O vacancy with added H near the amorphous Al2O3/amorphous InGaZnO4 interface, 2.0 Å into the amorphous Al2O3 from interface 2; HISS (remark: one site in one model; one charge is only metastable; the passivant doesn't stay bonded at the defect; a nearby site is lower; a lower state of another sort isn't counted; includes a wider rearrangement of the stack; the same calculation in HSE06 missed its lab check); thermodynamic transition level ε(+3/+2) relative to the valence band maximum of amorphous InGaZnO4: 4.80 eV; thermodynamic transition level ε(+3/+1) relative to the valence band maximum of amorphous InGaZnO4: 3.56 eV
W_Ga accompanied by added H near the interface of an a-SiO2 layer on a-InGaZnO4 (model #2), 2.5 Å into the amorphous InGaZnO4 from interface 1; HISS (remark: one site in one model; one charge is only metastable; the glass itself may hold the carrier; the passivant doesn't stay bonded at the defect; includes a wider rearrangement of the stack; an unsure charge correction; its depth differs with its charge; the same calculation in HSE06 missed its lab check); thermodynamic transition level ε(+4/+3) relative to the valence band maximum of amorphous InGaZnO4: 3.87 eV